Task: estimate the PBEsol+D3(BJ) result for α-Zn$_3$P$_2$ (biaxial ε$_∥$ = -1%, (001) plane).
Answer: calculated minimum direct band gap 0.253 eV
When unstrained Zn3P2 (P42/nmc) is measured, the band gap is 1.5 eV (300 K, direct).

Q: What does DFT-HSE06 give for triclinic CaGe$_2$O$_5$ (at 12 GPa)?
A: The calculated minimum direct band gap is 5.357 eV.